According to HSE03, titanium selenide (Ti5Se4) in I4/m, #87 has a N(E) within ~0.2 eV of EF of 0.593 states/eV per atom.

According to DFT (PBEsol), the (110) facet of magnesium cadmium oxide (MgCd4O5) in I4/mmm, #139 (4.6 Å thick layer) has a calculated minimum direct band gap of 0.786 eV.

According to DFT (PBEsol), a neutral Pd vacancy (next to 6 Au, 2 In and 4 Pd) in Pd6Au5In in Immm (36-atom cell, from the pure elements) has an E_form of 1.0 eV.

At the HISS level, a (100) film of ZrNb2C2 (about 10 Å thick (on the ordered crystal's own axes), with Si for the outermost C) shows a work function Φ of 4.6 eV.